First-principles data

| Compound | System | Functional | Remark | Result |
|---|---|---|---|---|
| conversion of the ring species cyclo[C(CH3)(O)CHCHCHCH]* to cyclo[C(CH3)(O)CHCCHCH]* with release of H* onto Rh(100) | - | rev-vdW-DF2 | not checked against measurements | reaction energy at infinite separation of the adsorbed species 0.45 eV |
| the reaction Al(CH3CH(CH2)CH3)3* → Al(CH3CH(CH2)CH3)2* + CH3CH(CH2)CH3* on Al-terminated NiAl(100) | - | r2SCAN+rVV10//rev-vdW-DF2 | this method puts whole depositions too far uphill | reaction energy at infinite separation of the adsorbed species -1.02 eV |
| elementary step CH2CHC* → CHCHC* + H* on D0₂₃-type ZrAl3(110) with Al termination | - | RPBE//rev-vdW-DF2 | not checked against measurements | reaction energy at infinite separation of the adsorbed species 0.16 eV |
| α-cristobalite SiO2(101) with a single-silanol surface concentration of 4.9 × 10¹⁴ cm⁻² | reaction O-H* + Sn(iPr)(NMe2)3 → O-Sn(iPr)(NMe2)2* + HNMe2 (first ligand exchange), lateral cell size 1.63 nm² | RPBE//r2SCAN+rVV10 | not checked against measurements; other bonds change too | ΔE_rxn (separated reactants → separated products) -0.65 eV; energy change on going from infinitely separated reactants to surface-bound products, before any desorb -0.21 eV; energy change on desorption of the product molecule (adsorbed → gas) -0.43 eV |